We ran r2SCAN+rVV10 on La₂YInO in #123 and found that its worst-axis resistivity scaling figure of merit ρ0 × λ is 16.7 ×10⁻¹⁶ Ω m². We ran r²SCAN on TiPt₈ in #139 and found that its worst-axis resistivity scaling figure of merit ρ0 × λ is 7.99 ×10⁻¹⁶ Ω m². When NiRh₂S₂ in #72 is calculated with r²SCAN, the worst-axis resistivity scaling figure of merit ρ0 × λ is 73.6 ×10⁻¹⁶ Ω m². When Sc₄PtCu₂Al in #166 is calculated with r²SCAN, the worst-axis resistivity scaling figure of merit ρ0 × λ is 18.0 ×10⁻¹⁶ Ω m². When CoIr2Al3 in P4/mmm is calculated with r²SCAN, the worst-axis resistivity scaling figure of merit ρ0 × λ is 42.4 ×10⁻¹⁶ Ω m². When Zr₂CN in #166 is calculated with r²SCAN, the worst-axis resistivity scaling figure of merit ρ0 × λ is 11.0 ×10⁻¹⁶ Ω m². When Ni₈GeAs₂ in #12 is calculated with r²SCAN, the worst-axis resistivity scaling figure of merit ρ0 × λ is 16.9 ×10⁻¹⁶ Ω m². We ran r²SCAN on ScNb₃Sn₂C₂ in #156 and found that its worst-axis resistivity scaling figure of merit ρ0 × λ is 49.1 ×10⁻¹⁶ Ω m².